Computed values

According to r2SCAN+rVV10, polar o-phase (Pca21) Hf₀.₅Zr₀.₅O₂(001) with RuAl(110) top and bottom contacts shorted together (8 cation planes thick, ordered alloy, CsCl-type RuAl strained to fit the film, abrupt single-domain model, polarization counted from cubic fluorite, polarized from bottom to top, with one O vacancy in the outermost layer at the top interface, one per 79 Å², neutral cell) (remark: not checked against measurements) has an uncorrected E_vac relative to O₂ at 0 K of 3.99 eV, a Bader electron transfer from the defect to the bottom electrode atoms of -0.04 and a number of electrons accepted from the defect by the atoms of the top electrode itself, from Bader charge analysis of 1.08.
According to RPBE on r2SCAN+rVV10 geometries, the short-circuited Rh(110)/Pca2_1-Hf₀.₅Zr₀.₅O₂(001)/Rh(110) heterostructure (8 cation planes thick, ordered alloy, fcc Rh strained to fit the film, abrupt single-domain model, polarization counted from cubic fluorite, polarized from bottom to top, with one O vacancy in the outermost layer at the top interface, one per 79 Å², neutral cell) (remark: not checked against measurements) has an uncorrected E_vac relative to O₂ at 0 K of 3.29 eV.
At the r2SCAN+rVV10 level, the short-circuited Ru(0001)/Pca2_1-HfO₂(111)/Ru(0001) heterostructure (6 cation planes thick, hcp Ru strained to fit the film, abrupt single-domain model, polarization counted from cubic fluorite, polarized from bottom to top, with one O vacancy just above cation plane 1 from the bottom (by its place in the cubic fluorite), on a site that is fourfold in the bulk, one per 45 Å², neutral cell) (remark: not checked against measurements) shows an uncorrected E_vac relative to O₂ at 0 K of 5.12 eV, a Bader electron transfer from the defect to the bottom electrode atoms of 0.83 and a number of electrons accepted from the defect by the atoms of the top electrode itself, from Bader charge analysis of 0.02.
At the PBEsol on r2SCAN+rVV10 geometries level, the short-circuited Ru(0001)/Pca2_1-Hf₀.₅Zr₀.₅O₂(111)/Ru(0001) heterostructure (6 cation planes thick, ordered alloy, hcp Ru strained to fit the film, abrupt single-domain model, polarization counted from cubic fluorite, polarized from bottom to top, with one O vacancy just above cation plane 1 from the bottom (by its place in the cubic fluorite), on a site that is threefold in the bulk, one per 45 Å², neutral cell) (remark: not checked against measurements) shows an uncorrected E_vac relative to O₂ at 0 K of 5.03 eV.
At the PBEsol with a finer k-mesh on r2SCAN+rVV10 geometries level, polar o-phase (Pca21) Hf₀.₅Zr₀.₅O₂(001) with RhAl(110) top and bottom contacts shorted together (8 cation planes thick, ordered alloy, CsCl-type RhAl strained to fit the film, abrupt single-domain model, polarization counted from cubic fluorite, polarized from bottom to top, with one O vacancy in the outermost layer at the bottom interface, one per 79 Å², neutral cell) (remark: not checked against measurements) shows an uncorrected E_vac relative to O₂ at 0 K of 3.20 eV.
At the r2SCAN+rVV10 level, (001)-oriented polar orthorhombic Hf₀.₅Zr₀.₅O₂ (space group Pca2_1) between short-circuited titanium-terminated TiN(111) electrodes (8 cation planes thick, ordered alloy, rock-salt TiN strained to fit the film, abrupt single-domain model, polarization counted from cubic fluorite, polarized from bottom to top, with one O vacancy between cation planes 7 and 8 from the bottom, on a site that is fourfold in the bulk, one per 79 Å², neutral cell) (remark: not checked against measurements; the film became distorted at an interface) shows an uncorrected E_vac relative to O₂ at 0 K of 5.91 eV, a Bader electron transfer from the defect to the bottom electrode atoms of -0.03 and a number of electrons accepted from the defect by the atoms of the top electrode itself, from Bader charge analysis of -0.05.
At the PBEsol on r2SCAN+rVV10 geometries level, a short-circuited Pt(111)/Hf₀.₅Zr₀.₅O₂(111)/Pt(111) capacitor with the film in the ferroelectric Pca2_1 phase (6 cation planes thick, ordered alloy, fcc Pt strained to fit the film, abrupt single-domain model, polarization counted from cubic fluorite, polarized from bottom to top, with one O vacancy in the outermost layer at the top interface, one per 45 Å², neutral cell) (remark: not checked against measurements; an electrode reconstructed) shows an uncorrected E_vac relative to O₂ at 0 K of 2.59 eV.
According to PBEsol with a finer k-mesh on r2SCAN+rVV10 geometries, the short-circuited Mo(110)/Pca2_1-Hf₀.₅Zr₀.₅O₂(001)/Mo(110) heterostructure (8 cation planes thick, ordered alloy, bcc Mo strained to fit the film, abrupt single-domain model, polarization counted from cubic fluorite, polarized from bottom to top, with one O vacancy between cation planes 1 and 2 from the bottom, on a site that is threefold in the bulk, one per 79 Å², neutral cell) (remark: not checked against measurements) has an uncorrected E_vac relative to O₂ at 0 K of 5.51 eV.
At the LDA on r2SCAN+rVV10 geometries level, a shorted capacitor of polar (Pca21) Hf0.5Zr0.5O2 (001) between O-ended IrO2(100) electrodes (8 cation planes thick, ordered alloy, rutile IrO2 strained to fit the film, abrupt single-domain model, polarization counted from cubic fluorite, polarized from bottom to top, with one O vacancy in the outermost layer at the bottom interface, one per 79 Å², neutral cell) (remark: not checked against measurements; includes a change in the film far from the defect; the film became distorted at an interface) shows an uncorrected E_vac relative to O₂ at 0 K of 2.95 eV.
At the PBEsol on r2SCAN+rVV10 geometries level, a polar o-phase (Pca21) Hf₀.₅Zr₀.₅O₂ (001) layer between two grounded Si-terminated MoSi₂ (001) contacts (8 cation planes thick, ordered alloy, tetragonal MoSi2 strained to fit the film, abrupt single-domain model, polarization counted from cubic fluorite, polarized from bottom to top, with one O vacancy in the outermost layer at the top interface, one per 53 Å², neutral cell) (remark: not checked against measurements) shows an uncorrected E_vac relative to O₂ at 0 K of 4.30 eV.
At the r2SCAN+rVV10 level, (001)-oriented polar orthorhombic Hf₀.₅Zr₀.₅O₂ (space group Pca2_1) between short-circuited tantalum-terminated TaN(111) electrodes (8 cation planes thick, ordered alloy, rock-salt TaN strained to fit the film, abrupt single-domain model, polarization counted from cubic fluorite, polarized from bottom to top, with one O vacancy in the outermost layer at the top interface, one per 79 Å², neutral cell) (remark: not checked against measurements; an electrode reconstructed) shows an uncorrected E_vac relative to O₂ at 0 K of 4.63 eV, a Bader electron transfer from the defect to the bottom electrode atoms of 0.00 and a number of electrons accepted from the defect by the atoms of the top electrode itself, from Bader charge analysis of 0.89.
At the LDA on r2SCAN+rVV10 geometries level, a short-circuited NiSi₂(111)/Al₀.₆₇Sc₀.₃₃N(0001)/NiSi₂(111) capacitor with a wurtzite film and Si-terminated electrodes (8 cation planes thick, ordered alloy with zigzag chains of the rarer cation, fluorite-type NiSi2 strained to fit the film, abrupt single-domain model, polarized from bottom to top, with one N vacancy in the outermost layer at the bottom interface, one per 83 Å², neutral cell) (remark: not checked against measurements) shows an uncorrected E_vac relative to N₂ at 0 K of 2.86 eV.